First-principles data

Crystal  Symmetry  Case  Method  Remark  Result
Ga6AlN7  R3m  -  r²SCAN  -  computed lowest direct bandgap 2.386 eV
AgW5  Cmmm  (001) biaxial strain, ε = -2%  MACE-MPA-0 (machine-learned potential)  without LO-TO splitting  highest optical phonon frequency at Γ 179 1/cm
AsSeCl  R3m  -  PET-OMAD-S+D3(BJ) (machine-learned potential)  -  cell volume per atom 22 Å³ per atom
AlAu4  C2/m  -  GGA-PBEsol  -  density of states N(E) averaged over approximately EF ± 0.2 eV 0.294 states/eV per atom; isotropically averaged Drude plasma energy 7.587 eV; direction-averaged resistivity scaling figure of merit (ρ0λ) 9.762 10⁻¹⁶ Ω m²
AlZnAsSe  R3m  (0001) biaxial strain, ε = -1%  PBEsol+D3  -  cell volume per atom 22 Å³ per atom
SrCaAuSb  F-43m  -  PET-OMAD-S (machine-learned potential)  without LO-TO splitting  highest optical phonon frequency at Γ 154 1/cm
Mg2CdS2Se  Imm2  -  GGA-PBEsol  -  cell volume per atom 24 Å³ per atom
CuRuZr4  Cmmm  (100) biaxial strain, ε = +1%  HISS  -  computed energy gap 0.0 eV
WCoPt  Imm2  +2% uniaxial strain along [010]  r²SCAN  -  lowest optical-branch frequency at the BZ center (negative for an imaginary mode) 116.7 1/cm
Ba3As3P3N8O6  P1  -  SevenNet-0 (machine-learned potential)  -  cell volume per atom 15 Å³ per atom
InKSTe  Cc  -  r²SCAN  -  directionally averaged hole effective mass (harmonic mean) 0.716 m0
Mg2CdZnTeSe3  Pmm2  -  vdW-DF3-opt1  -  electron effective mass 0.13 m0
Zn6CdPbSe8  P-42m  -  GGA-PBEsol  doubtful: the gap is so narrow that the bands may be inverted  directionally averaged hole effective mass (harmonic mean) 0.680 m0
Sn5C4Ge  I-4  -  LDA  -  directionally averaged hole effective mass (harmonic mean) 0.236 m0
Mg3HgSe4  Amm2  -  r²SCAN  -  density 4.522 g/cc; average nearest-neighbor distance ⟨dNN⟩ 2.586 Å; unit-cell edge length a 4.262 Å; lattice parameter b 8.495 Å; lattice parameter c 11.96 Å; average distance between Se and its 4 nearest neighbours 2.601 Å
SbNTe  P21/c  (001) biaxial strain, ε = +2%  HSE06+D3(BJ)  -  computed lowest direct bandgap 1.308 eV; avg. in-plane stress (+ = tension) 0.123 GPa